the Ni vacancy on Si-terminated fluorite NiSi2(111), ideal cut, lowest-energy termination; PBEsol + transition-state theory with r2SCAN vibrations (remark: the same calculation in r2SCAN missed its lab check on pure metals' adatoms; which defect holds an off-stoichiometry is unsure; a lower path may exist; a lower form of the defect may exist; this ideal face wouldn't be stable in equilibrium); log₁₀ δD (surface mass transport, cm³/s, 100 °C, stoichiometric) -43.8; log₁₀ δD (surface mass transport, cm³/s, 300 °C, stoichiometric) -31.1; log₁₀ δD (surface mass transport, cm³/s, 400 °C, stoichiometric) -27.6
V_Ir on IrSi(011) (MnP prototype, Si termination), ideal cut, lowest-energy termination; RPBE + transition-state theory with r2SCAN vibrations (remark: the same calculation in r2SCAN missed its lab check on pure metals' adatoms; the perfect crystal would probably distort at 0 K; a lower path may exist; the crystal distorts easily, so it may depend on the cell; may not be converged with the cell's size); log10 of the surface mass-transport diffusivity δD (cm³/s) at 100 °C across [100], stoichiometric crystal -61.2; log10 of the surface mass-transport diffusivity δD (cm³/s) at 300 °C across [100], stoichiometric crystal -42.7; log10 of the surface mass-transport diffusivity δD (cm³/s) at 400 °C across [100], stoichiometric crystal -37.6